Computed values

Calculations on ordered Zn₀.₅Hg₀.₅Te (R3m, no. 160) ((0001) in-plane biaxial strain of +1%) with PET-OMAD-S (machine-learned potential) yield a lowest optical phonon at the zone centre (negative if imaginary) of 23.70 cm⁻¹.
Calculations on Pb₂ZrSnO₆ (Cm, no. 8) (ε_biax = +2.4% in the (001) plane, all other strains zero) with HSE06@PBE (remark: doubtful: the step to a band edge, which was taken from another method's bands, may not hold here) yield a calculated band gap of 3.6 eV.